Calculated properties

Calculations on AgTa₃ (Pm-3n, No. 223) with hybrid DFT (HSE06) yield a density of states within about 0.2 eV of the Fermi level of 1.275 states/eV per atom.